First-principles data

| compound | symmetry | case | functional | result | measured |
|---|---|---|---|---|---|
| Fe3Ge | Pm-3m | - | DFT (PBEsol) | lattice constant a 3.582 angstrom | a = 3.66 Å (cubic L1_2 (ε1)) |
| LaCu2BiO2Se2 | P4mm | Cd substituting for Bi, 1 in 4 | DFT (r2SCAN) | lattice constant a 4.001 angstrom; c 8.935 angstrom; doped-site bond distance d_avg, averaged over the 4 nearest neighbours 2.350 angstrom; atomic volume change ΔΩ/Ω0 0.776 % | - |
| rhombohedral ZrMoN2 | R-3, #148 | scandium dopant on a zirconium site (site 2 of 2), 1/12 substitution | DFT (r2SCAN) | lattice constant a 5.152 angstrom; c 17.34 angstrom; doped-site bond distance d_avg, averaged over the 6 nearest neighbours 2.230 angstrom; atomic volume change ΔΩ/Ω0 -0.355 % | - |
| PdAl2 | Fm-3m | Co substituting for Al, 1 in 16 | DFT (PBEsol) | lattice constant a 5.863 angstrom; doped-site bond distance d_avg, averaged over the 4 nearest neighbours 2.508 angstrom; atomic volume change ΔΩ/Ω0 -1.325 % | - |
| Hf5Si3 | P63/mcm | - | DFT (r2SCAN) | lattice constant a 7.858 angstrom; c 5.488 angstrom | a = 7.89, c = 5.558 Å (Mn5Si3 type) |
| triclinic TiMo3Se7Te | P1, #1 | - | r2SCAN+D3(BJ) | lattice constant a 3.363 angstrom; b-axis lattice constant 5.860 angstrom; c 13.45 angstrom | - |
| monoclinic SnGe4Si | Pm, #6 | indium dopant on a tin site (next to 3 Ge and 1 Si), 1/4 substitution | DFT (r2SCAN) | lattice constant a 7.098 angstrom; b-axis lattice constant 4.050 angstrom; c 10.08 angstrom; doped-site bond distance d_avg, averaged over the 4 nearest neighbours 2.584 angstrom; atomic volume change ΔΩ/Ω0 -0.181 % | - |
| beta-Ge3N4 | P63/m | - | DFT (r2SCAN) | lattice constant a 8.051 angstrom; c 3.083 angstrom | a = 8.028, c = 3.077 Å (β) |
| hexagonal Sr3Ca2Sb3 | P63/mcm, #193 | scandium dopant on a calcium site, 1/8 substitution | DFT (r2SCAN) | lattice constant a 9.375 angstrom; c 7.109 angstrom; doped-site bond distance d_avg, averaged over the 14 nearest neighbours 3.609 angstrom; atomic volume change ΔΩ/Ω0 -1.567 % | - |
| trigonal VSn2Pt2Se10 | P-3m1, #164 | - | rVV10 | lattice constant a 3.825 angstrom; c 28.12 angstrom | - |
| trigonal Hf3Zr2SSe9 | P3m1, #156 | bismuth dopant on a selenium site (site 1 of 9), 1/36 substitution | r2SCAN+D3(BJ) | lattice constant a 3.753 angstrom; c 31.07 angstrom; doped-site bond distance d_avg, averaged over the 3 nearest neighbours 3.034 angstrom; atomic volume change ΔΩ/Ω0 0.732 % | - |
| copper germanate | - | lithium dopant on a copper site in a sheet, 1/6 substitution | DFT (r2SCAN) | lattice constant a 2.918 angstrom; b-axis lattice constant 11.12 angstrom; thickness d from the bottommost to the topmost atom 6.295 angstrom; doped-site bond distance d_avg, averaged over the 4 nearest neighbours 2.024 angstrom; relative change in area per atom -0.057 % | - |
| Ga2AlBP4 | P3m1 | S substituting for P (next to 1 Al and 3 Ga), 1 in 16 | DFT (r2SCAN) | lattice constant a 3.705 angstrom; c 12.28 angstrom; doped-site bond distance d_avg, averaged over the 4 nearest neighbours 2.399 angstrom; atomic volume change ΔΩ/Ω0 0.238 % | - |
| W2Mo3S2Se8 | - | V substituting for Mo (site 3 of 3) in a sheet, 1 in 6 | DFT (PBEsol) | lattice constant a 3.243 angstrom; b-axis lattice constant 28.04 angstrom; thickness d from the bottommost to the topmost atom 3.547 angstrom; doped-site bond distance d_avg, averaged over the 6 nearest neighbours 2.446 angstrom; relative change in area per atom -0.053 % | - |
| rhombohedral HgZn4SeTe4 | R3m, #160 | aluminum dopant on a mercury site, 1/4 substitution | DFT (r2SCAN) | lattice constant a 4.312 angstrom; c 53.21 angstrom; doped-site bond distance d_avg, averaged over the 4 nearest neighbours 2.635 angstrom; atomic volume change ΔΩ/Ω0 -0.373 % | - |
| tetragonal InAlPAs | P-4m2, #115 | - | DFT (r2SCAN) | lattice constant a 4.088 angstrom; c 11.58 angstrom | - |